Calculated properties

Crystal, Space group, System, Theory, Remark, E_f [eV]
In3Se4, -, "V(In)^{0} (6-fold site) in a sheet, 28-atom cell, In-rich", HSE06, doubtful: it includes the strain energy of another functional's geometry, 0.5
ScIn2Al2N5, Cm, "neutral Al vacancy (site 2 of 2), 30-atom cell, from the pure elements", HSE06, doubtful: it includes the strain energy of another functional's geometry, 8.3
VPd9Zn2, P4/mmm, "neutral V vacancy, 48-atom cell, from the pure elements", HSE06, doubtful: it includes the strain energy of another functional's geometry, 2.8
tetragonal La2Ir4CuGa3, P-4m2, "V(Ir)^{0} (site 1 of 3), 30-atom cell, from the pure elements", SG4, doubtful: it includes the strain energy of another functional's geometry, 1.5
trigonal Sr6ZnBi2, P31m, "V(Sr)^{0} (4-fold site), 27-atom cell, from the pure elements", r2SCAN+rVV10, doubtful: it includes the strain energy of another functional's geometry, 0.6
cubic Mg4Rh7As6, Im-3m, "V(Rh)^{0} (4-fold site), 34-atom cell, from the pure elements", PBEsol, -, 1.4
rhombohedral Ti4Pt4Ge3Si, R3m, "V(Pt)^{0} (site 3 of 4), 36-atom cell, from the pure elements", r2SCAN+SOC, doubtful: it includes the strain energy of another functional's geometry, 3.7
Sc3Cu2Al, P4/mmm, "neutral Sc vacancy (8-fold site), 24-atom cell, from the pure elements", r²SCAN, -, 2.2
rhombohedral Mg4AuSn, R-3m, "O(i)^{0}, 24-atom cell, from the pure elements", AM05, doubtful: it includes the strain energy of another functional's geometry, -2.7
trigonal CoPtF6, P-31c, "V(Pt)^{0}, 48-atom cell, from the pure elements", r²SCAN, -, 3.1
tetragonal Y2RuNi3P4, P-4m2, "P(i)^{0}, 30-atom cell, from the pure elements", r²SCAN, -, 3.1
monoclinic ZrNbSe2Te2, P2/m, "V(Te)^{0}, 24-atom cell, from the pure elements", LAK, doubtful: it includes the strain energy of another functional's geometry, 1.6